| Formula | Case | Theory | Remark | Result |
|---|---|---|---|---|
| In-Ga-Zn oxide (amorphous, 4:2:3 metal atomic ratio) | O atom (bonded to 1 In, 2 Ga and 1 Zn; 3.00 Å from the defect) at an O vacancy holding one H (charge -1; as H on metal; the missing O was bonded to 2 In and 1 Ga; nearest metals In at 1.8 Å, In at 1.8 Å, Ga at 2.1 Å, In at 3.1 Å and Ga at 3.2 Å) | r2SCAN meta-GGA | such values missed their lab check; a learned potential made the glass; it may ionize in a larger cell; metals trap two of the electrons, and in HSE06 such forms are almost never as stable as charge +1 | electric quadrupole coupling constant C_Q of the O-17 nucleus -3.57 MHz; quadrupolar asymmetry parameter η_Q 0.78 |
| amorphous ternary oxide containing gallium and zinc in a mole ratio of 1 to 2 | O atom (neighbours Zn at 1.90 Å (which has 4 O), Zn at 1.96 Å (4 O), Zn at 1.96 Å (4 O); 5.65 Å from the defect) at an O vacancy holding one H (charge 0; as H on metal; the missing O was bonded to 2 Ga and 1 Zn; nearest metals Zn at 1.6 Å, Ga at 2.0 Å, Ga at 2.6 Å, Ga at 3.2 Å and Zn at 3.2 Å) | HSE06 on r2SCAN geometries | a learned potential made the glass; it may ionize in a larger cell; this form is never the stable one in HSE06 | integrated s spin density within the atom's PAW sphere 0.006 electrons; p spin population ρ_p inside the atom's PAW sphere 0.048 electrons |